Simulation summary

CoCrPt2 in P4/mmm, point defect Pt_{Cr} (q = 0), 32-atom supercell, referenced to the pure elements | DFT (r2SCAN) (remark: doubtful: the cell may not be fully relaxed) | E_form: 0.38 eV
Hf4OsRuTi2 in P4/mmm | SevenNet-l3i5 (machine-learned potential) | V/N: 18.3 Å3/atom
Ag2BaF2SrTe2 in P4mm, point defect Cl_{F}, 1 out of 8 | hybrid DFT (HSE06) (remark: doubtful: it includes the strain energy of another functional's geometry) | energy of substitution: 2.60 eV
Zr2Nb2WC5 in Cm | hybrid DFT (HSE06) | electronic DOS in a window of about ±0.4 eV centered on the Fermi energy: 0.241 states/eV per atom